DFT results

formula  symmetry  system  measured  functional  remark  result
In$_2$GaPAs$_2$  No. 6  -  -  r2SCAN-L  doubtful: the gap is so narrow that the bands may be crossed or inverted  calculated smallest direct gap 0.116 eV
selenium trioxide  No. 114  at 4 GPa  -  HSE06+D3(BJ)  -  calculated smallest direct gap 4.286 eV
cadmium zinc telluride (Cd$_5$Zn$_2$Te$_7$)  No. 160  -  -  HSE06  -  calculated smallest direct gap 1.560 eV
semseyite (Pb$_9$Sb$_8$S$_{21}$)  -  +3.38% shear strain between [100] and [010]  unstrained Pb9Sb8S21 (semseyite, C2/c): band gap = 1.5 eV  HSE06  -  calculated smallest direct gap 2.285 eV; energy relative to the unstrained cell 1.872 meV/atom; shear stress 0.654 GPa
Cd$_2$Al$_2$SiGeO$_8$F$_2$  No. 5  -  -  HSE06  -  calculated smallest direct gap 4.451 eV
CN$_2$OSe$_2$  No. 19  at 2 GPa  -  r2SCAN+D3(BJ)  -  calculated smallest direct gap 1.102 eV
C$_2$P$_2$O$_6$Te$_2$  No. 15  at 6 GPa  -  HISS+SOC  -  calculated smallest direct gap 2.983 eV; hole mass (harmonic mean over directions) 0.456 m_e
BrI  No. 63  -3% biaxial strain in the (001) plane  -  revPBE0  -  calculated smallest direct gap 3.165 eV
zirconium tin platinum selenide (ZrSnPt$_2$Se$_8$)  No. 1  -  -  r2SCANh  -  calculated smallest direct gap 1.560 eV
AlBrF  No. 2  -  -  GW (G0W0@PBEsol)  -  calculated smallest direct gap 5.315 eV
Ga$_5$Al$_3$Se$_5$S$_3$  No. 156  at 1.5 GPa  -  HSE12  -  calculated smallest direct gap 2.643 eV
K2SrTa2O7  I4/mmm  -2% uniaxial strain along [110]  -  DD-RSH-CAM  -  calculated smallest direct gap 5.747 eV
lanthanum yttrium scandium oxide (La$_2$YScO$_6$)  No. 187  -1% uniaxial strain along [0001]  -  r2SCAN  -  calculated smallest direct gap 2.097 eV
scheelite-type BaWO4  I41/a  -  -  HSE06  -  calculated smallest direct gap 6.380 eV
In3GaTe4  P3m1  -  -  HSE06  -  calculated smallest direct gap 0.714 eV
Sc6WO12  R-3  -  -  WC  -  calculated smallest direct gap 3.301 eV